## RbLi2AcBr6 (space group R-3, No. 148)
DFT-HSE06 results
calculated band gap: 5.78 eV

## CaNiIrGa2 (space group I-4m2)
DFT-r2SCAN results
unscreened plasma energy of free electrons: 4.51 eV
least unscreened plasma energy over polarisations: 4.27 eV
lowest plasmon: 13.94 eV
plasmonic quality −ε1/ε2 at 633 nm: 0.19
sunlight absorbed by an opaque piece: 41 %
daylight through a 10 nm film: 27 %

## TiNbZn2 (space group P4/mmm, No. 123)
DFT-r2SCAN results
wavelength (dip in reflectance): 650 nm
reflectance (dip in reflectance): 49 %

## RbSbS2 (space group P-1, No. 2)
r2SCAN+rVV10 shifted to the HSE06 gap results
calculated onset above band gap: 0.09 eV
onset of direct absorption at 10 per μm: 3.02 eV
direct absorption at 589 nm: 0.00 per μm
efficiency of an ideal solar cell 0.5 μm thick by direct absorption: 7.4 %

## CaMgZn10 (space group Pmmm, No. 47)
DFT-r2SCAN results
reflectance (450 nm): 70 %
reflectance (550 nm): 66 %
reflectance (633 nm): 65 %
reflectance (650 nm): 66 %

## CoNiAs (space group Pnma)
DFT-r2SCAN results
field gradient Vzz (Co): -0.86 ×10²¹ V/m²
field gradient's asymmetry (Co): 0.87
quadrupole coupling size (Co): 8.78 MHz
highest NQR line (Co): 1.73 MHz
field gradient Vzz (Ni): -2.50 ×10²¹ V/m²
field gradient's asymmetry (Ni): 0.67

## Ni4InSb12 (space group Im-3, No. 204)
DFT-r2SCAN results
shear modulus: 34.6 GPa
Young's modulus: 90.7 GPa
Poisson ratio: 0.31
density: 7.59 g/cm³
hydrostatic bulk modulus: 79.4 GPa
universal anisotropy index: 0.52

## C6H8FeN4O3 (space group P-1)
r2SCAN+rVV10 results
hole mass (at 18° from b): 5.3 m_e
hole mass (at 16° from [1−11]): 8.8 m_e
hole mass (along [10−1]): 28 m_e

## Rh3Al (space group I4/mmm)
DFT-r2SCAN results
mean Bader charge (Rh): -0.66 e
mean Bader charge (Al): 1.98 e

## Sc5Bi2As2 (space group Cmce, No. 64)
DFT-r2SCAN results
nearest neighbours (Sc–As): 2.74 Å
nearest neighbours (Sc–Bi): 2.93 Å

## AuGeAs2 (space group I-42d, No. 122)
DFT-r2SCAN results
calculated band gap: 0.00 eV

## Na5V2N5 (space group C2/m, No. 12)
DFT-r2SCAN results
energy above hull: 0.0 meV/atom
cohesive energy: 3.91 eV/atom
density: 3.19 g/cm³

## In4Sn3 (space group R-3m, No. 166)
DFT-r2SCAN results
formation energy: 0.07 eV per atom

## La4AlSnO (space group Cmcm, No. 63)
DFT-r2SCAN results
states at Fermi level with spin-orbit coupling: 0.72 per eV per atom

## CrSb(SeO3)4 (space group P21/c, No. 14)
r2SCAN+U results
electrons per atom (filled shells, Cr 3d): 4.0
band centre from the valence band top (filled shells, Cr 3d): -1.98 eV
electrons per atom (filled shells, Sb 5s): 0.7
band centre from the valence band top (filled shells, Sb 5s): -10.02 eV
electrons per atom (filled shells, Sb 5p): 1.1
band centre from the valence band top (filled shells, Sb 5p): -6.35 eV

## Ti8Mo2Os (space group C2/m, No. 12)
DFT-r2SCAN results
absorption of a small sphere in water (400 to 700 nm): 11 μm²/μm³
absorption of a small sphere in water (700 to 1350 nm): 4.6 μm²/μm³